Simulation summary

formula	symmetry	theory	N(E$_F$) [per eV per atom]
Ir$_5$ZrP	P4/mmm	r2SCAN meta-GGA	0.42